First-principles data

When the band of the antisymmetric Si-O stretch of OH bonded to Si (one mode per cell) at the reacting site before the step (O)2Hf(NEtMe)2* + H2O → (O)2Hf(NEtMe)(OH)* + HNEtMe (earlier: Hf(NEtMe)4 binds at O-H and loses NEtMe as HNEtMe, then the grafted group loses NEtMe as HNEtMe to another O-H) on amorphous SiO2 with 4.1 OH/nm² (1.5 nm² supercell) is calculated with r²SCAN+rVV10 (remark: such values missed their lab check in r2SCAN+rVV10; one small patch, and a learned potential made the glass), the harmonic vibrational wavenumber ν̃ is 1018 cm-1.
We ran DFT-PBEsol on the band of the scissor of CH2 bonded to C and N (mixed with the antisymmetric deformation of CH3 bonded to C; the lower in wavenumber of 2 such; one mode per cell) at the reacting site before the step N-Hf(NH2)(NEtMe)2* + NH3 → N-Hf(NH2)2(NEtMe)* + HNEtMe (earlier: Hf(NEtMe)4 binds at N-H and loses NEtMe as HNEtMe, then NH3 replaces the grafted group's NEtMe with NH2, releasing HNEtMe) on β-Si3N4(0001) covered with NH2 (6.0 nm⁻²) and NH (6.0 nm⁻²) (1.5 nm² supercell) (remark: such values missed their lab check in r2SCAN+rVV10) and found that its harmonic vibrational wavenumber ν̃ is 1396 cm-1.